First-principles data

| Crystal | Case | Functional | Remark | Defect concentration n$_d$ that lowers κ$_L$ by 10% at room temperature [cm^-3] | Defect concentration n$_d$ that lowers κ$_L$ by 50% at room temperature [cm^-3] |
|---|---|---|---|---|---|
| zinc blende InP | As$_\text{i}$, neutral, 1 unpaired electron | r2SCAN + T-matrix and Boltzmann transport | this method missed its lab check; leaves out scattering by the defect's spin or reorientation; its structure depends on the supercell's size | 6.2e+17 | 1.3e+19 |